First-principles data

monoclinic Ca2WMoO8 [C2, #5]
functional: DFT-PBE
minimum first-shell distance around O: 1.761 angstrom
first-shell O bond distance (max.): 1.933 angstrom